Simulation summary

LiBaOH [P4/nmm]; MACE-MPA-0 (machine-learned potential); ΔHf: -1.54 eV atom⁻¹
CsKSeF6 [P312]; GGA-PBEsol; elastic stiffness constant C33: 16.09 GPa; elastic stiffness constant C44: 7.50 GPa; polycrystalline Poisson's ratio ν (Hill average): 0.328; longitudinal wave velocity of the polycrystalline aggregate: 2.878 km/s; vt (polycrystal): 1.456 km/s; Debye characteristic temperature from elastic data: 172.4 K
Sc2ZrN2 [Immm]; PET-OMat-S (machine-learned potential); incompressibility: 145 GPa
BaLaPd2 [P4/mmm]; GGA-PBEsol; incompressibility: 53 GPa
LuSc3C2Cl4 [Pm]; HSE06+D3(BJ); ΔHf: -1.83 eV atom⁻¹
Cr2MoRh9 [P-3m1]; HSE06 hybrid DFT; density of electronic states g(E) within roughly 0.4 eV on either side of the Fermi level: 0.653 states/eV per atom; spin polarization near EF: 25.18 %; highest spin magnetic moment among all atomic sites: 3.302 μ_B
ordered Mg0.75Zn0.25O [Pmm2]; r2SCAN meta-GGA; a-axis lattice constant: 3.479 Å; b-axis length: 4.220 Å; cell length c: 6.020 Å; density ρ: 3.801 g/cm³; average nearest-neighbor distance ⟨dNN⟩: 2.002 Å; distance from magnesium to the closest atom in its first coordination shell: 1.993 Å
ZrWSe2Te2 [P-6m2]; HSE06 hybrid DFT; calculated band-gap energy: 0.00 eV
LiAlO2 [P3m1]; B1WC; calculated minimum direct band gap: 7.304 eV
Ca6MgCd3In2 [I4mm], on the lattice of Ca6MgCd3Al2; SevenNet-0 (machine-learned potential) (remark: without LO-TO splitting); highest Γ-point phonon frequency: 169 cm⁻¹
rutile TiO2 [P42/mnm], at 2.5 GPa; r2SCAN+SOC; calculated minimum direct band gap: 2.239 eV; vs experiment: TiO2 (rutile, P42/mnm) at ambient pressure: smallest direct gap = 3.2 eV
InGa2BP4 [R3m]; GW (G₀W₀@HSE06); calculated minimum direct band gap: 1.090 eV
Al2SSe2 [I41md]; PET-OMat-S (machine-learned potential); ΔHf: -0.90 eV atom⁻¹
RuPt2Zn [P4/mmm]; HSE12s (remark: without LO-TO splitting); highest Γ-point phonon frequency: 220 cm⁻¹
V3GaO8 [Cm], -1.2% uniaxial strain along [010]; SevenNet-l3i5 (machine-learned potential); V/N: 11.8 A^3/atom
CaAl2B2O7 [R32], at 2 GPa; r2SCAN meta-GGA; lowest Γ-point phonon frequency excluding acoustic modes (imaginary reported as negative): -31.84 cm⁻¹; ⟨ε∞⟩: 2.405; n_avg (long-wavelength limit, mean over directions): 1.551; ne − no: -0.069
Lu4SnC2Sb [P-6m2]; GGA-PBEsol; density of electronic states g(E) within roughly 0.2 eV on either side of the Fermi level: 0.329 states/eV per atom
NbMn4Cd [F-43m]; r2SCAN meta-GGA; lowest Γ-point phonon frequency excluding acoustic modes (imaginary reported as negative): -69.26 cm⁻¹
WAg2Cu [I4/mmm]; vdW-DF3-opt1; density of electronic states g(E) within roughly 0.2 eV on either side of the Fermi level: 0.864 states/eV per atom; Fermi velocity averaged over the Fermi surface: 2.783 10⁵ m/s
BeLiAgGeS4 [I-4]; HSE06 hybrid DFT; density ρ: 3.547 g/cm³; average nearest-neighbor distance ⟨dNN⟩: 2.237 Å; a-axis lattice constant: 5.060 Å; cell length c: 11.87 Å; mean distance between the lithium site and the 4 closest atoms: 2.423 Å
LiScAgGa [I-4m2]; HSE06 hybrid DFT (remark: doubtful: the gap is so narrow that the bands may be crossed or inverted); calculated band-gap energy: 0.12 eV
AlCoMoNi [Pmmm]; PBEsol+SOC; magnetic moment per atom: 0.32 μB/atom
Rb4HClBr2 [P2/m], -2% uniaxial strain along [001]; r2SCAN meta-GGA; lowest Γ-point phonon frequency excluding acoustic modes (imaginary reported as negative): 33.93 cm⁻¹
Ga6P3AsSb2 [P3m1]; PET-OMAD-S (machine-learned potential); lowest Γ-point phonon frequency excluding acoustic modes (imaginary reported as negative): 33.51 cm⁻¹; average lattice thermal conductivity at 300 K: 13.85 W/(m K); in-plane (⊥ c) lattice thermal conductivity at 300 K: 16.17 W/(m K); c-axis lattice thermal conductivity at 300 K: 9.198 W/(m K); average lattice thermal conductivity of the isotopically pure crystal at 300 K: 14.14 W/(m K)
Sr4Sb2O [I4mm]; GGA-PBEsol (remark: doubtful); static εr: 23.5
Cu4TiTeS3 [Cm]; r2SCAN meta-GGA (remark: doubtful); harmonic average of the effective mass of holes over crystal directions: 0.992 mₑ
ordered Si0.5Ge0.5 [Pmma], +4.5% biaxial strain in the (010) plane; Tersoff (force field); V/N: 22.7 A^3/atom
Rb2OsO2F4 [C2/m]; SevenNet-l3i5 (machine-learned potential); ΔHf: -2.06 eV atom⁻¹
Mg3Te2S [Cc], at 1.5 GPa; r2SCAN meta-GGA (remark: without LO-TO splitting); highest Γ-point phonon frequency: 335 cm⁻¹
AgZrZnSn [Pmmm]; GGA-PBEsol; ΔHf: -0.34 eV atom⁻¹
TaVTi4Ga2 [I4/mmm], -1% biaxial strain in the (001) plane; GGA-PBEsol (remark: without LO-TO splitting); highest Γ-point phonon frequency: 279 cm⁻¹
H5NCl2 [Imm2], at 2 GPa; r2SCAN+D3(BJ); lowest Γ-point phonon frequency excluding acoustic modes (imaginary reported as negative): 111.4 cm⁻¹